{"compound": "Si4O5N2/Si(001)", "system": "Si atom (bonded to 1 O at 1.64 Å and 3 Si at 2.36 to 2.48 Å; 2.5 Å from the defect's centre; 1.1 Å into the Si from the interface) at a regular Si-Si bond with added F (charge -1; 1.0 Å into the Si from the interface) in a stack", "method": "HSE06", "remark": "one small model of the interface; atoms move off their sites; a bond of the stack has broken", "ground-state IAO charge of Si [e]": 0.60}
{"compound": "nitrided SiO2 on the polar faces of 4H-SiC", "system": "Si atom (bonded to 3 O at 1.61 to 1.63 Å and 1 Si at 2.46 Å; 1.5 Å from the defect's centre; 3.6 Å into the amorphous SiO2 from the interface at the C face (000-1) of 4H-SiC) at an O vacancy (charge 0; 2.3 Å into the amorphous SiO2 from the interface at the C face (000-1) of 4H-SiC) in a stack", "method": "HSE06", "remark": "one small model of the interface", "ground-state IAO charge of Si [e]": 1.42}